Sc2O3 (P-3m1) / hybrid DFT (HSE06) / calculated band gap: 5.20 eV; vs experiment: Sc2O3 (Ia-3): band gap = 6.0 eV (approximate)
FeCo2Al3 (P4/mmm) / DFT (PBEsol) / lattice constant a: 2.827 Å / lattice constant c: 8.498 Å / density: 6.227 g/cm³ / mean distance to the nearest neighbour: 2.443 Å
Ag4 Ba2 Ge3 In1 (P-4m2, No. 115), at the lattice parameters of Ba2Ag4InSn3 / PET-OMAD-S (machine-learned potential) / bulk modulus: 34 GPa
α-sodium cobalt oxide, +1% [1-100] uniaxial strain / DFT (LDA) (remark: doubtful) / hole mass (harmonic mean over directions): 4.361 m_e